r2SCAN on r2SCAN+rVV10 geometries run on bare (0001) surface of α-Al₂O₃, surface Al atom (bonded to 3 O and H; 0.3 Å above the adsorbate-free surface's top heavy atom) beside intact adsorbed SiHMe3, θ = 0.73 nm⁻² (remark: at best metastable, as a reacted form is lower) finished: Bader charge on Al in the ground state = 2.45 e, final-state Bader charge of Al, including the core-hole charge = 2.86 e